Relaxed structures from a DFT study of these cases:
- the reaction Al* + NMe3(g) → Al(NMe3)* at a top Al atom (originally bonded to 3 F and 3 O) on fluorinated α-Al2O3(0001), with 10.2 F per nm²
- the reaction Al(NMe3)* + 3 F* → Al vacancy + AlF3(NMe3)(g) at a top Al atom (originally bonded to 3 F and 3 O) on fluorinated α-Al2O3(0001), with 10.2 F per nm²
- the reaction Al* + 3 F* → Al vacancy + AlF3(g) at a top Al atom (originally bonded to 3 F and 3 O) on fluorinated α-Al2O3(0001), with 10.2 F per nm²
- the reaction Al* + 3 F* + NMe3(g) → Al vacancy + AlF3(NMe3)(g) at a top Al atom (originally bonded to 3 F and 3 O) on fluorinated α-Al2O3(0001), with 10.2 F per nm²
- a top Al atom (originally bonded to 3 F and 3 O) carrying 1 NMe3 on fluorinated α-Al2O3(0001), with 10.2 F per nm²

They can include metastable forms and reference structures, such as a clean host or a free molecule. Learned potentials proposed many of the starting structures, and made any amorphous part.

A slab (Al56C3F28H9NO70), relaxed in r2SCAN+rVV10 with the first 42 atoms held:
167
Lattice="12.5758 0 0 -6.2879 10.891 0 0 0 30" pbc="T T F"
F 8.126 1.446 6.001
F 3.639 3.002 6.001
F -0.848 4.56 6
F 7.23 6.113 6.001
F 2.74 7.672 6
F -1.755 9.225 6
F 6.331 10.783 6
Al 0.031 0.167 7.603
Al 8.114 1.724 7.604
Al 3.624 3.28 7.603
Al -0.867 4.836 7.604
Al 7.217 6.391 7.604
Al 2.726 7.947 7.604
Al -1.766 9.503 7.603
F 8.436 0.029 8.319
F 3.944 1.584 8.319
F -0.547 3.14 8.318
F 7.538 4.697 8.318
F 3.046 6.253 8.318
F -1.445 7.808 8.318
F 6.639 9.364 8.318
O 11.106 0.622 8.385
O 1.325 1.072 8.357
O 6.614 2.178 8.385
O 9.409 2.628 8.357
O 2.123 3.734 8.385
O 4.918 4.184 8.357
O -2.368 5.29 8.385
O 0.427 5.74 8.357
O 5.716 6.846 8.385
O -4.065 7.295 8.357
O 1.225 8.402 8.385
O 4.02 8.852 8.357
O -3.267 9.957 8.384
O -0.472 10.407 8.357
Al 5.508 1.033 9.221
Al 1.017 2.589 9.221
Al 9.102 4.145 9.221
Al 4.61 5.701 9.221
Al 0.118 7.257 9.221
Al -4.372 8.813 9.221
Al 3.712 10.369 9.221
Al 2.671 0.476 9.541
Al 10.752 2.032 9.538
Al 6.249 3.584 9.543
Al -2.725 6.694 9.537
Al 5.358 8.247 9.539
Al 0.868 9.805 9.539
Al 1.763 5.132 9.554
O 7.876 3.23 10.449
O 4.303 0.101 10.469
O 6.818 0.516 10.486
O 9.618 0.906 10.476
O -0.204 1.668 10.473
O 2.323 2.081 10.491
O 5.125 2.451 10.47
O 10.415 3.643 10.487
O 0.619 4.008 10.487
O 3.384 4.78 10.463
O 5.913 5.2 10.468
O 8.715 5.573 10.469
O -1.108 6.336 10.47
O 1.42 6.751 10.488
O 4.219 7.127 10.466
O 6.986 7.894 10.458
O -3.061 8.304 10.479
O -0.265 8.681 10.475
O 2.499 9.442 10.465
O 5.019 9.869 10.493
O -4.75 10.242 10.471
Al 0.033 0.016 11.296
Al 8.08 1.577 11.28
Al 3.61 3.122 11.324
Al -0.895 4.69 11.318
Al 7.182 6.233 11.292
Al 2.712 7.777 11.296
Al -1.779 9.34 11.285
Al 5.387 1.038 11.841
Al 0.898 2.605 11.843
Al 8.935 4.189 11.806
Al 4.465 5.69 11.824
Al -0.004 7.236 11.822
Al -4.487 8.797 11.81
Al 3.598 10.356 11.797
O 8.39 0.142 12.638
O 11.202 0.514 12.644
O 3.875 1.667 12.636
O 6.696 2.036 12.643
O 9.163 2.54 12.586
O 4.697 4.055 12.616
O 7.423 4.81 12.626
O 0.198 5.591 12.634
O 5.766 6.743 12.608
O 8.308 7.153 12.625
O 1.285 8.295 12.628
O 6.582 9.478 12.629
O -3.181 9.838 12.606
O 1.076 0.96 12.674
O -0.635 3.2 12.719
O 2.192 3.604 12.651
O -2.306 5.122 12.677
O 2.958 6.359 12.662
O -1.507 7.901 12.662
O 3.805 8.713 12.651
O -0.666 10.272 12.702
Al 10.687 2.102 13.402
Al 2.715 0.542 13.516
Al 5.457 8.328 13.546
Al 0.971 9.893 13.518
Al 6.273 3.666 13.632
Al -2.665 6.762 13.613
Al 1.811 5.192 13.652
Al 8.045 1.617 13.895
Al 3.533 3.099 13.945
Al 7.099 6.23 13.875
Al 2.605 7.769 13.89
Al -1.871 9.303 13.876
Al 6.231 10.859 13.921
Al -0.949 4.639 13.956
F 7.023 0.395 14.708
O 9.694 1.127 14.69
O 2.494 1.911 14.738
F 5.1 2.729 14.709
O 7.683 3.134 14.724
O 5.994 5.142 14.75
F 8.688 5.675 14.674
O 1.486 6.686 14.748
O 6.798 7.764 14.719
O -2.998 8.217 14.74
O 5.089 9.71 14.704
F -2.223 10.793 14.71
F 0.595 4.271 14.755
O 3.195 4.647 14.775
O -1.317 6.181 14.782
F 4.157 7.244 14.814
F -0.331 8.818 14.844
O 2.281 9.313 14.776
O -4.784 10.476 14.849
O 10.548 3.458 14.948
O -0.322 1.353 15.274
Al 3.588 10.327 15.276
Al 4.485 5.544 15.512
Al -0.024 7.1 15.502
Al -4.525 8.752 15.455
Al 8.873 3.974 15.678
Al 1.406 1.148 15.809
Al 10.733 1.924 16.178
F 10.275 0.159 16.829
F 9.144 2.505 16.751
F 8.791 4.983 16.996
H 0.798 3.161 17.099
F 4.426 5.804 17.13
F -0.021 7.235 17.138
F -4.608 8.918 17.093
H -0.401 4.442 17.344
F 1.846 1.145 17.39
C 0.025 3.531 17.763
N -1.074 2.544 17.967
H -0.017 0.675 18.163
H 10.155 4.15 18.392
H 0.491 3.764 18.722
C -0.614 1.356 18.756
C 10.521 3.242 18.861
H 11.082 0.835 19.123
H 9.682 2.584 19.067
H -0.01 1.7 19.596
H -1.539 3.484 19.793

A slab (Al56C3F28H9NO70), relaxed in r2SCAN+rVV10 with the first 42 atoms held:
167
Lattice="12.5758 0 0 -6.2879 10.891 0 0 0 30" pbc="T T F"
F 8.126 1.446 6.001
F 3.639 3.002 6.001
F -0.848 4.56 6
F 7.23 6.113 6.001
F 2.74 7.672 6
F -1.755 9.225 6
F 6.331 10.783 6
Al 0.031 0.167 7.603
Al 8.114 1.724 7.604
Al 3.624 3.28 7.603
Al -0.867 4.836 7.604
Al 7.217 6.391 7.604
Al 2.726 7.947 7.604
Al -1.766 9.503 7.603
F 8.436 0.029 8.319
F 3.944 1.584 8.319
F -0.547 3.14 8.318
F 7.538 4.697 8.318
F 3.046 6.253 8.318
F -1.445 7.808 8.318
F 6.639 9.364 8.318
O 11.106 0.622 8.385
O 1.325 1.072 8.357
O 6.614 2.178 8.385
O 9.409 2.628 8.357
O 2.123 3.734 8.385
O 4.918 4.184 8.357
O -2.368 5.29 8.385
O 0.427 5.74 8.357
O 5.716 6.846 8.385
O -4.065 7.295 8.357
O 1.225 8.402 8.385
O 4.02 8.852 8.357
O -3.267 9.957 8.384
O -0.472 10.407 8.357
Al 5.508 1.033 9.221
Al 1.017 2.589 9.221
Al 9.102 4.145 9.221
Al 4.61 5.701 9.221
Al 0.118 7.257 9.221
Al -4.372 8.813 9.221
Al 3.712 10.369 9.221
Al 2.671 0.476 9.541
Al 10.752 2.032 9.538
Al 6.249 3.584 9.542
Al -2.726 6.694 9.537
Al 5.358 8.247 9.539
Al 0.868 9.805 9.538
Al 1.763 5.132 9.553
O 7.876 3.23 10.449
O 4.303 0.101 10.469
O 6.818 0.516 10.486
O 9.619 0.906 10.476
O -0.204 1.669 10.473
O 2.323 2.081 10.491
O 5.125 2.451 10.47
O 10.415 3.643 10.487
O 0.619 4.008 10.487
O 3.384 4.78 10.463
O 5.913 5.2 10.469
O 8.715 5.573 10.469
O -1.108 6.336 10.47
O 1.42 6.751 10.488
O 4.219 7.128 10.466
O 6.986 7.895 10.459
O -3.061 8.304 10.479
O -0.264 8.682 10.475
O 2.499 9.442 10.466
O 5.019 9.868 10.494
O -4.749 10.242 10.471
Al 0.033 0.016 11.296
Al 8.08 1.577 11.28
Al 3.61 3.123 11.324
Al -0.894 4.69 11.318
Al 7.183 6.233 11.292
Al 2.712 7.777 11.296
Al -1.778 9.34 11.284
Al 5.388 1.039 11.841
Al 0.898 2.605 11.843
Al 8.935 4.19 11.806
Al 4.465 5.691 11.824
Al -0.004 7.236 11.822
Al -4.487 8.797 11.81
Al 3.598 10.356 11.797
O 8.39 0.142 12.637
O 11.202 0.514 12.645
O 3.876 1.668 12.636
O 6.696 2.037 12.642
O 9.163 2.54 12.586
O 4.697 4.056 12.617
O 7.424 4.81 12.626
O 0.199 5.591 12.635
O 5.767 6.743 12.608
O 8.308 7.153 12.625
O 1.286 8.295 12.628
O 6.582 9.479 12.629
O -3.181 9.839 12.606
O 1.076 0.96 12.675
O -0.635 3.199 12.72
O 2.192 3.604 12.651
O -2.306 5.122 12.678
O 2.958 6.359 12.662
O -1.507 7.902 12.662
O 3.805 8.713 12.651
O -0.666 10.272 12.702
Al 10.687 2.101 13.402
Al 2.715 0.543 13.515
Al 5.457 8.329 13.547
Al 0.971 9.893 13.517
Al 6.274 3.667 13.632
Al -2.664 6.763 13.613
Al 1.811 5.192 13.653
Al 8.046 1.617 13.895
Al 3.534 3.1 13.944
Al 7.1 6.231 13.875
Al 2.605 7.769 13.89
Al -1.871 9.304 13.876
Al 6.232 10.859 13.922
Al -0.948 4.639 13.957
F 7.023 0.395 14.708
O 9.694 1.127 14.69
O 2.494 1.911 14.736
F 5.101 2.729 14.709
O 7.683 3.134 14.723
O 5.995 5.143 14.75
F 8.688 5.675 14.675
O 1.486 6.686 14.749
O 6.798 7.765 14.719
O -2.998 8.218 14.738
O 5.089 9.711 14.705
F -2.223 10.794 14.71
F 0.595 4.271 14.756
O 3.195 4.647 14.775
O -1.317 6.181 14.781
F 4.157 7.244 14.814
F -0.33 8.819 14.843
O 2.28 9.313 14.775
O 10.548 3.458 14.95
O -4.785 10.476 14.85
O -0.323 1.354 15.274
Al 3.588 10.326 15.277
Al 4.486 5.544 15.511
Al -0.024 7.101 15.503
Al -4.523 8.752 15.455
Al 8.873 3.974 15.678
Al 1.406 1.151 15.808
Al 10.731 1.924 16.179
F 9.14 2.504 16.747
F 10.273 0.158 16.829
F 8.795 4.983 16.996
H 0.79 3.168 17.132
F 4.429 5.805 17.13
F -0.026 7.24 17.138
F -4.597 8.914 17.094
H -0.426 4.441 17.349
F 1.846 1.153 17.389
C 0.003 3.537 17.78
N -1.088 2.538 17.976
H -0.004 0.686 18.168
H 10.127 4.131 18.408
H 0.45 3.783 18.745
C -0.617 1.352 18.761
C 10.496 3.221 18.87
H 11.084 0.817 19.119
H 9.662 2.555 19.066
H -0.024 1.701 19.608
H -1.572 3.458 19.807
